CdGa2O4 [I-4] | r2SCAN | direction-averaged hole mass m$_{h}$ (harmonic mean) 0.847 m_e | polycrystalline shear modulus in the Voigt-Reuss-Hill approximation 27.58 GPa | Hill-averaged Young's modulus 74.61 GPa | second-order elastic constant C$_{11}$ 124.1 GPa | second-order elastic constant C$_{12}$ 87.42 GPa
Ni1 Pd1 Pt2 Si4 [Pm, no. 6] | PBEsol | E$_{f}$ -0.67 eV atom⁻¹
Cu1 Pd5 Sn2 [Pmm2, no. 25] | PBE | mean atomic volume 16.1 Å³/atom
AgAl [P-6m2], +1.6% uniaxial strain along [0001] | PBE (remark: doubtful) | strain energy E$_{s}$ 1.869 meV atom⁻¹
C1 Fe3 [Pnma, no. 62], +1.5% biaxial strain in the (100) plane, other dimensions held | LDA | magnetic moment 1.39 μB per atom [experiment: unstrained C1 Fe3 (cementite, Pnma): saturation moment per atom = 1.2 μB (291 K, average per Fe atom at 18 C)]
La1 O6 Sb1 Sc2 [R32, no. 155] | PBEsol | a-axis lattice constant 5.701 Å | unit-cell parameter c 13.71 Å | density 5.762 g/cc | mean NN distance 2.119 Å
Hf2 Nb1 O8 Zr1 [P$\bar{4}$2m, no. 111] | SevenNet-0 (machine-learned potential) | polycrystalline shear modulus in the Voigt-Reuss-Hill approximation 38.61 GPa | Hill-averaged Young's modulus 107.6 GPa | second-order elastic constant C$_{11}$ 372.8 GPa | second-order elastic constant C$_{12}$ 128.9 GPa | second-order elastic constant C$_{13}$ 92.40 GPa | second-order elastic constant C$_{33}$ 209.9 GPa
Pt1 Si1 [Pmmn, no. 59] | r2SCAN | density 12.75 g/cc | mean NN distance 2.415 Å | a-axis lattice constant 3.418 Å | unit-cell parameter b 3.443 Å | unit-cell parameter c 4.941 Å | average distance from the Pt site to its 6 nearest neighbors 2.518 Å [experiment: Pt1 Si1 (MnP type, Pnma): density = 12.394 g/cm³ (X-ray density)]
B1 GeC, +3% biaxial strain in the (001) plane, other dimensions held | WC | DOS within ~0.2 eV of E$_{F}$ 0.462 states/eV per atom | Fermi-surface average of v$_{F}$ 7.046 10⁵ m/s
Ga5As2Sb3 [R3m], +2% biaxial strain in the (0001) plane, other dimensions held | PBEsol | strain energy E$_{s}$ 8.280 meV atom⁻¹ | average of the two in-plane principal stresses (tension taken as positive) 2.550 GPa
Al4 N5 Y1 [I4/m, no. 87] | PBEsol | direction-averaged hole mass m$_{h}$ (harmonic mean) 0.448 m_e
ordered Sn$_{0.25}$Ge$_{0.5}$Si$_{0.25}$O$_{2}$ [P2, no. 3] | SCAN | electron effective mass 0.24 m_e